First-principles data

A neutral Zn vacancy in L10 NiZn (space group P4/mmm) (under +3% of biaxial strain in the (001) plane, 32-atom cell, Zn-rich) was studied in PET-OMat-S (machine-learned potential), where its E_f equals 1.96 eV.

A neutral Na vacancy (4-fold site) in NaS2 (space group I-42d) (24-atom cell, Na-rich) was studied in PBE, where its E_f equals 2.70 eV.

A neutral Li_i center in ordered Hf0.5Zr0.5GeO4 (space group No. 82) (24-atom cell, μ_i = μ_i(pure element)) was studied in r2SCAN+rVV10, where its E_f equals 1.70 eV.

A neutral Ag_i center in 4H hexagonal Ag (36-atom cell, μ_i = μ_i(pure element)) was studied in SCC-DFTB (tight binding), where its E_f equals 1.55 eV.

A neutral V_As center (next to 3 Al and 1 Ga) in GaAl2PAs2 (space group No. 156) (biaxial ε_∥ = +1.5%, (0001) plane in the ordered lattice's basis, cell size 24 atoms, μ_i at pure-element values) was studied in r2SCAN (remark: doubtful: it includes the strain energy of another functional's geometry), where its E_f equals 4.41 eV.

Within r2SCAN, a neutral Hf_Zr center in ordered Hf0.5Zr0.5O2 (space group No. 31) (24-atom cell, μ_i = μ_i(pure element)) (remark: doubtful) is found to have an E_f of -0.45 eV.

A neutral Ge vacancy (site 1 of 3) in Ge3Si5 (space group P3m1) (32-atom cell, Si-rich) was studied in PBE, where its E_f equals 2.38 eV.

A neutral Th vacancy in ThTe2I2 (space group C2/m) (30-atom cell, from the pure elements) was studied in rVV10, where its E_f equals 5.93 eV.

Within MACE-MPA-0+D3(BJ) (machine-learned potential), a neutral Cu interstitial in β-GaSe (space group P63/mmc) (32-atom cell, Ga-rich) is found to have an E_f of 1.08 eV.

Within PBEsol, a neutral S_As center in a sheet of AsSbSTe2 (+1.5% in-plane biaxial strain, 35-atom supercell, referenced to the pure elements) is found to have an E_f of 0.89 eV.

A neutral Li_Ge center in LiB4Ge (space group No. 47) (24-atom cell, μ_i = μ_i(pure element)) was studied in LDA (remark: doubtful: it includes the strain energy of another functional's geometry), where its E_f equals -1.45 eV.

Within revPBE, a neutral V_Mo center in ordered Hf0.5Zr0.5Mo2 (space group No. 216) (24-atom cell, μ_i = μ_i(pure element)) (remark: doubtful: it includes the strain energy of another functional's geometry) is found to have an E_f of 2.86 eV.

Within PBEsol, a neutral V_Nb center in TaNbN (space group No. 157) (27-atom cell, μ_i = μ_i(pure element)) is found to have an E_f of 3.17 eV.

Within SevenNet-0+D3(BJ) (machine-learned potential), a neutral W vacancy in WMoS2Se2 (space group Cm) (36-atom cell, from the pure elements) is found to have an E_f of 3.72 eV.

A neutral V_N center (site 3 of 4) in GeSi2N4 (space group No. 11) (28-atom cell, μ_i = μ_i(pure element)) was studied in MACE-MPA-0 (machine-learned potential), where its E_f equals 4.64 eV.

Within MACE-MPA-0 (machine-learned potential), a neutral O interstitial in Ga3AlN4 (space group Pm) (32-atom cell, from the pure elements) is found to have an E_f of 0.87 eV.

Within PBE, a neutral V_N center (next to 3 Al and 3 Y) in YScAlN3 (space group No. 156) (24-atom cell, μ_i = μ_i(pure element)) is found to have an E_f of 3.07 eV.

A neutral Al_Ga center in ordered Ga0.5Al1.5O3 (space group No. 146) (40-atom cell, μ_i = μ_i(pure element)) was studied in r2SCAN (remark: doubtful: it includes the strain energy of another functional's geometry), where its E_f equals -3.14 eV.

A neutral V_Te center in Ni2SbTe2 (space group No. 194) (30-atom cell, μ_i = μ_i(pure element)) was studied in LDA (remark: doubtful: it includes the strain energy of another functional's geometry), where its E_f equals 2.23 eV.

Within SevenNet-0 (machine-learned potential), a neutral Bi_i center in Cs2NaBiF6 (space group No. 123) (30-atom cell, μ_i = μ_i(pure element)) is found to have an E_f of 3.20 eV.

Within PBEsol, a neutral Ga_In center in InGaNSb (space group No. 160) (28-atom cell, μ_i = μ_i(pure element)) is found to have an E_f of 0.16 eV.

Within PBE, a neutral Al-on-As antisite (site 1 of 5) in Ga4Al4P3As5 (space group Pm) (32-atom cell, from the pure elements) (remark: doubtful: it includes the strain energy of another functional's geometry) is found to have an E_f of 3.00 eV.

A neutral Ni vacancy (site 1 of 2) in Ti2CoNi3Si6 (space group Amm2) (24-atom cell, from the pure elements) was studied in r2SCAN (remark: doubtful: it includes the strain energy of another functional's geometry), where its E_f equals 2.07 eV.

Within SCAN, a neutral Mo_Ti center in TiMoNi4 (space group No. 216) (24-atom cell, μ_i = μ_i(pure element)) (remark: doubtful: it includes the strain energy of another functional's geometry) is found to have an E_f of 1.03 eV.